DFT results

Task: estimate the RPBE result for Al at the Σ13 (320)[001] symmetric tilt grain boundary in fcc Cu (one solute atom per 0.69 nm²) (remark: the same calculation in r2SCAN missed its lab check).
Answer: segregation energy from a substitutional site in bulk Cu (negative if bound) (most stable site) -0.12 eV